splitting of surface-bound SiCl4 into adsorbed SiCl3 and one chlorine adatom on the silicon-terminated (111) face of C54-structure TiSi2 precovered with 8.8 extra silicon atoms per square nanometer, 1.36 nm² cell / harmonic transition-state theory on r2SCAN+rVV10//rev-vdW-DF2 (remark: the same calculation in rev-vdW-DF2 missed its lab check on clean surfaces' barriers; DFT didn't follow the whole path) / log10(kf/s⁻¹) at 200 °C 4.2 / log10(kf/s⁻¹) at 300 °C 5.6 / log10(kf/s⁻¹) at 400 °C 6.6 / lg(k_rev/s⁻¹) at 300 °C, site-normalised, unit coverages -0.5 / common logarithm of the reaction probability per molecule striking the surface from the gas at 300 °C -7.2
the reaction CH2C(O)CHC(CH2)O* + O* → CH2C(O)CHC(CH)O* + OH* on Mo(111) / harmonic transition-state theory on rev-vdW-DF2 (remark: this method missed its lab check on barriers) / common logarithm of the rate constant of the forward reaction in s⁻¹ per site, at 200 °C and unit coverages 0.0 / common logarithm of the rate constant of the forward reaction in s⁻¹ per site, at 300 °C and unit coverages 2.3 / common logarithm of the rate constant of the forward reaction in s⁻¹ per site, at 400 °C and unit coverages 3.9 / lg(k_rev/s⁻¹) at 300 °C, site-normalised, unit coverages 7.5
F atom transfer from adsorbed MoF5 to the Si-terminated Mo3Si(110) surface, leaving MoF4* / harmonic transition-state theory on optB88-vdW//rev-vdW-DF2 (remark: the same calculation in rev-vdW-DF2 missed its lab check on barriers; further bonds break past the saddle) / log10(kf/s⁻¹) at 200 °C 10.9 / log10(kf/s⁻¹) at 300 °C 11.3 / log10(kf/s⁻¹) at 400 °C 11.6 / common logarithm of the reaction probability per molecule striking the surface from the gas at 300 °C 0.0
reaction Ir(Cp)* → Ir* + (Cp)* on Al/Ir-terminated IrAl(110) / harmonic transition-state theory on optB88-vdW//rev-vdW-DF2 (remark: the same calculation in rev-vdW-DF2 missed its lab check on barriers; DFT didn't follow the whole path) / log10(kf/s⁻¹) at 200 °C -3.2 / log10(kf/s⁻¹) at 300 °C -0.5 / log10(kf/s⁻¹) at 400 °C 1.3 / lg(k_rev/s⁻¹) at 300 °C, site-normalised, unit coverages 9.3
reaction AlH(N(CH3)3)* → AlH* + N(CH3)3* on Al-terminated γ-TiAl(110) / harmonic transition-state theory on rev-vdW-DF2 (remark: this method missed its lab check on barriers) / log10(kf/s⁻¹) at 200 °C 9.8 / log10(kf/s⁻¹) at 300 °C 10.4 / log10(kf/s⁻¹) at 400 °C 10.9 / lg(k_rev/s⁻¹) at 300 °C, site-normalised, unit coverages 7.5
CH3NH* dissociation into CH3* and NH* on Rh(111) / harmonic transition-state theory on RPBE//rev-vdW-DF2 / log10(kf/s⁻¹) at 200 °C -2.5 / log10(kf/s⁻¹) at 300 °C 0.2 / log10(kf/s⁻¹) at 400 °C 2.2 / lg(k_rev/s⁻¹) at 300 °C, site-normalised, unit coverages -1.1
the reaction Ti(N(CH3)2)(NH2)(Cp)* → Ti(HN(CH3)2)Cp(NH)* on N/Ti-terminated TiN(100) / harmonic transition-state theory on optB88-vdW//rev-vdW-DF2 (remark: the same calculation in rev-vdW-DF2 missed its lab check on barriers; further bonds break past the saddle) / log10(kf/s⁻¹) at 200 °C -4.4 / log10(kf/s⁻¹) at 300 °C -1.3 / log10(kf/s⁻¹) at 400 °C 0.9 / log10 kb(300 °C) in s⁻¹, backward reaction 8.2
H loss from Ta(CH3)(NH2)Cl2* to give Ta(CH3)(NH)Cl2* and H* on the N-terminated (10-11) facet of epsilon-TaN / harmonic transition-state theory on r2SCAN+rVV10//rev-vdW-DF2 (remark: the same calculation in rev-vdW-DF2 missed its lab check on barriers) / log10(kf/s⁻¹) at 200 °C 2.9 / log10(kf/s⁻¹) at 300 °C 4.6 / log10(kf/s⁻¹) at 400 °C 5.8 / lg(k_rev/s⁻¹) at 300 °C, site-normalised, unit coverages -7.9
Mo(NH)(CO)_ads → Mo(CO)_ads + NH_ads on Mo2N(001) (β phase, Mo/N surface termination) / harmonic transition-state theory on optB88-vdW//rev-vdW-DF2 (remark: the same calculation in rev-vdW-DF2 missed its lab check on barriers) / log10(kf/s⁻¹) at 200 °C 4.2 / log10(kf/s⁻¹) at 300 °C 5.9 / log10(kf/s⁻¹) at 400 °C 7.1 / lg(k_rev/s⁻¹) at 300 °C, site-normalised, unit coverages 9.1
the reaction Al(N(CH3)2)(MeCp)* → Al(N(CH3)2)* + (MeCp)* on Al/Sc-terminated Al3Sc(111) / harmonic transition-state theory on optB88-vdW//rev-vdW-DF2 (remark: the same calculation in rev-vdW-DF2 missed its lab check on barriers; the surface itself rearranges) / log10(kf/s⁻¹) at 200 °C 9.3 / log10(kf/s⁻¹) at 300 °C 9.9 / log10(kf/s⁻¹) at 400 °C 10.3 / lg(k_rev/s⁻¹) at 300 °C, site-normalised, unit coverages 7.1
the reaction Al(Me-amd)* → Al* + Me-amd* on Ir(111), Me-amd: N,N'-dimethylacetamidinate / harmonic transition-state theory on RPBE//rev-vdW-DF2 / log10(kf/s⁻¹) at 200 °C -8.1 / log10(kf/s⁻¹) at 300 °C -5.0 / log10(kf/s⁻¹) at 400 °C -2.8 / lg(k_rev/s⁻¹) at 300 °C, site-normalised, unit coverages 8.7
the reaction CH3CH2NHCH3* → CH3CHNHCH3* + H* on Ru(10-15) / harmonic transition-state theory on optB88-vdW//rev-vdW-DF2 (remark: the same calculation in rev-vdW-DF2 missed its lab check on barriers) / log10(kf/s⁻¹) at 200 °C 8.6 / log10(kf/s⁻¹) at 300 °C 9.3 / log10(kf/s⁻¹) at 400 °C 9.9 / lg(k_rev/s⁻¹) at 300 °C, site-normalised, unit coverages 4.8 / common logarithm of the reaction probability per molecule striking the surface from the gas at 300 °C 0.0
the reaction CHNH* → CNH* + H* on Ni(111) / harmonic transition-state theory on optB88-vdW//rev-vdW-DF2 (remark: the same calculation in rev-vdW-DF2 missed its lab check on barriers) / log10(kf/s⁻¹) at 200 °C 6.6 / log10(kf/s⁻¹) at 300 °C 7.9 / log10(kf/s⁻¹) at 400 °C 8.8 / lg(k_rev/s⁻¹) at 300 °C, site-normalised, unit coverages 3.8
dissociation of SiH2N(C(CH3)(NCH(CH3)2))(CH(CH3)2)* into SiHN(C(CH3)(NCH(CH3)2))(CH(CH3)2)* and H* on the Si-terminated NiSi2(111) surface / harmonic transition-state theory on RPBE//rev-vdW-DF2 / log10(kf/s⁻¹) at 200 °C 7.9 / log10(kf/s⁻¹) at 300 °C 8.8 / log10(kf/s⁻¹) at 400 °C 9.5 / lg(k_rev/s⁻¹) at 300 °C, site-normalised, unit coverages 7.6
the reaction CH3CH* → CH2CH* + H* on Si-terminated MnP-type RhSi(011) (axes b < a < c) / harmonic transition-state theory on RPBE//rev-vdW-DF2 / log10(kf/s⁻¹) at 200 °C 3.4 / log10(kf/s⁻¹) at 300 °C 5.1 / log10(kf/s⁻¹) at 400 °C 6.2 / lg(k_rev/s⁻¹) at 300 °C, site-normalised, unit coverages 4.1
H atom transfer from adsorbed SiH2F2 to the Si-terminated TaSi2(10-12) surface, leaving SiHF2* / harmonic transition-state theory on optB88-vdW//rev-vdW-DF2 (remark: the same calculation in rev-vdW-DF2 missed its lab check on barriers) / log10(kf/s⁻¹) at 200 °C 12.5 / log10(kf/s⁻¹) at 300 °C 12.7 / log10(kf/s⁻¹) at 400 °C 12.8 / lg(k_rev/s⁻¹) at 300 °C, site-normalised, unit coverages 10.3 / common logarithm of the reaction probability per molecule striking the surface from the gas at 300 °C 0.0
elementary step CHNH2* → CNH2* + H* on the Si-terminated (011) surface of PtSi (axes b < a < c) / harmonic transition-state theory on RPBE//rev-vdW-DF2 / log10(kf/s⁻¹) at 200 °C -4.1 / log10(kf/s⁻¹) at 300 °C -1.2 / log10(kf/s⁻¹) at 400 °C 0.9
CH3CC* dissociation to CH2CC* + H* at the (0001) surface of cobalt / harmonic transition-state theory on rev-vdW-DF2 (remark: this method missed its lab check on barriers) / log10(kf/s⁻¹) at 200 °C 6.5 / log10(kf/s⁻¹) at 300 °C 7.6 / log10(kf/s⁻¹) at 400 °C 8.3 / lg(k_rev/s⁻¹) at 300 °C, site-normalised, unit coverages 8.9
CH3NH* dissociation into CH3* and NH* on the Al/Ni-terminated NiAl(110) surface / harmonic transition-state theory on r2SCAN+rVV10//rev-vdW-DF2 (remark: the same calculation in rev-vdW-DF2 missed its lab check on barriers) / log10(kf/s⁻¹) at 200 °C -4.1 / log10(kf/s⁻¹) at 300 °C -1.1 / log10(kf/s⁻¹) at 400 °C 1.1 / lg(k_rev/s⁻¹) at 300 °C, site-normalised, unit coverages -4.0
*CH3O → *HCHO + *H on theta-CuAl2(001) (Al-terminated) / harmonic transition-state theory on RPBE//rev-vdW-DF2 / log10(kf/s⁻¹) at 200 °C -4.8 / log10(kf/s⁻¹) at 300 °C -2.0 / log10(kf/s⁻¹) at 400 °C 0.0 / lg(k_rev/s⁻¹) at 300 °C, site-normalised, unit coverages 0.1
reaction cyclo[CH(SiH)CHCHCHCH]* → (Cp)* + SiH* on Co/Si-terminated CoSi(100) / harmonic transition-state theory on RPBE//rev-vdW-DF2 / log10(kf/s⁻¹) at 200 °C 7.3 / log10(kf/s⁻¹) at 300 °C 8.5 / log10(kf/s⁻¹) at 400 °C 9.4 / lg(k_rev/s⁻¹) at 300 °C, site-normalised, unit coverages 8.1
bond-breaking step that turns adsorbed Hf(NH3)Br4 into adsorbed Hf(NH3)Br3 plus bromine adatom on Hf/N-terminated HfN(100) / harmonic transition-state theory on rev-vdW-DF2 (remark: this method missed its lab check on barriers; the program warned about an electronic state) / log10(kf/s⁻¹) at 200 °C 4.9 / log10(kf/s⁻¹) at 300 °C 6.3 / log10(kf/s⁻¹) at 400 °C 7.3 / lg(k_rev/s⁻¹) at 300 °C, site-normalised, unit coverages 10.7
reaction Mo(N(CH3)2)* → Mo* + N(CH3)2* on Si-terminated hexagonal MoSi2(10-11) / harmonic transition-state theory on rev-vdW-DF2 (remark: this method missed its lab check on barriers; the saddle has no imaginary mode on a rigid slab) / log10(kf/s⁻¹) at 200 °C 3.1 / log10(kf/s⁻¹) at 300 °C 4.6 / log10(kf/s⁻¹) at 400 °C 5.7 / lg(k_rev/s⁻¹) at 300 °C, site-normalised, unit coverages 9.5
the reaction HCO* → CH* + O* on Cu(111) / harmonic transition-state theory on optB88-vdW//rev-vdW-DF2 (remark: the same calculation in rev-vdW-DF2 missed its lab check on barriers) / log10(kf/s⁻¹) at 200 °C -3.9 / log10(kf/s⁻¹) at 300 °C -1.1 / log10(kf/s⁻¹) at 400 °C 0.8 / lg(k_rev/s⁻¹) at 300 °C, site-normalised, unit coverages 5.3
fragmentation of surface-bound BN into adsorbed B and N atoms on the Ni-terminated (100) facet of δ-Ni2Si (Miller indices for b < a < c) / harmonic transition-state theory on optB88-vdW//rev-vdW-DF2 (remark: the same calculation in rev-vdW-DF2 missed its lab check on barriers; the saddle has no imaginary mode on a rigid slab; the surface itself rearranges) / log10(kf/s⁻¹) at 200 °C -6.0 / log10(kf/s⁻¹) at 300 °C -2.7 / log10(kf/s⁻¹) at 400 °C -0.4 / lg(k_rev/s⁻¹) at 300 °C, site-normalised, unit coverages 7.9
WOI4(a) → WOI3(a) + I(a) on the Si-terminated (112) face of the tetragonal polymorph of WSi2 / harmonic transition-state theory on r2SCAN+rVV10//rev-vdW-DF2 (remark: the same calculation in rev-vdW-DF2 missed its lab check on barriers; the surface itself rearranges) / log10(kf/s⁻¹) at 200 °C 10.6 / log10(kf/s⁻¹) at 300 °C 11.0 / log10(kf/s⁻¹) at 400 °C 11.2 / lg(k_rev/s⁻¹) at 300 °C, site-normalised, unit coverages 0.8 / common logarithm of the reaction probability per molecule striking the surface from the gas at 300 °C 0.0
reaction AlCpI2* → AlCpI* + I* on Al-terminated Al3Ta(110) / harmonic transition-state theory on r2SCAN+rVV10//rev-vdW-DF2 (remark: the same calculation in rev-vdW-DF2 missed its lab check on barriers) / log10(kf/s⁻¹) at 200 °C 9.7 / log10(kf/s⁻¹) at 300 °C 10.2 / log10(kf/s⁻¹) at 400 °C 10.5 / lg(k_rev/s⁻¹) at 300 °C, site-normalised, unit coverages 12.4 / common logarithm of the reaction probability per molecule striking the surface from the gas at 300 °C 0.0
Si3H8* → SiH3SiH2* + SiH3* on Si-terminated IrSi(011) (b < a < c) / harmonic transition-state theory on RPBE//rev-vdW-DF2 (remark: it probably has a faster way to split; only an estimate, as no saddle converged; the reactant is unbound in this method, so this means little) / log10(kf/s⁻¹) at 200 °C 8.7 / log10(kf/s⁻¹) at 300 °C 9.1 / log10(kf/s⁻¹) at 400 °C 9.4
the reaction CH3CCHCCH3* → CH3CCHCCH2* + H* on Al-terminated RuAl(100) / harmonic transition-state theory on optB88-vdW//rev-vdW-DF2 (remark: the same calculation in rev-vdW-DF2 missed its lab check on barriers) / log10(kf/s⁻¹) at 200 °C 0.5 / log10(kf/s⁻¹) at 300 °C 2.6 / log10(kf/s⁻¹) at 400 °C 4.0 / lg(k_rev/s⁻¹) at 300 °C, site-normalised, unit coverages 3.9
bond-breaking step that turns adsorbed CH2OH into adsorbed CHOH plus hydrogen adatom on Si/Ti-terminated Ti5Si3(0001) / harmonic transition-state theory on rev-vdW-DF2 (remark: this method missed its lab check on barriers; the program warned about an electronic state; the barrier may be too low, as DFT didn't follow the whole path) / log10(kf/s⁻¹) at 200 °C 4.1 / log10(kf/s⁻¹) at 300 °C 5.7 / log10(kf/s⁻¹) at 400 °C 6.9 / lg(k_rev/s⁻¹) at 300 °C, site-normalised, unit coverages -1.3
surface reaction NbBr5(ads) + SiH3(ads) → NbBr4(ads) + SiH3Br(ads) on Si-terminated NbSi2(10-12) / harmonic transition-state theory on RPBE//rev-vdW-DF2 (remark: the surface itself rearranges; the barrier may be too low, as DFT didn't follow the whole path) / common logarithm of the rate constant of the forward reaction in s⁻¹ per site, at 200 °C and unit coverages 1.1 / common logarithm of the rate constant of the forward reaction in s⁻¹ per site, at 300 °C and unit coverages 3.2 / common logarithm of the rate constant of the forward reaction in s⁻¹ per site, at 400 °C and unit coverages 4.6 / lg(k_rev/s⁻¹) at 300 °C, site-normalised, unit coverages -0.7
reaction Ru(Me-amd)(CO)* → Ru(CO)* + Me-amd* on Ru/Si-terminated CsCl-type RuSi(110), Me-amd: N,N'-dimethylacetamidinate / harmonic transition-state theory on optB88-vdW//rev-vdW-DF2 (remark: the same calculation in rev-vdW-DF2 missed its lab check on barriers) / log10(kf/s⁻¹) at 200 °C 4.3 / log10(kf/s⁻¹) at 300 °C 5.7 / log10(kf/s⁻¹) at 400 °C 6.8 / lg(k_rev/s⁻¹) at 300 °C, site-normalised, unit coverages 11.2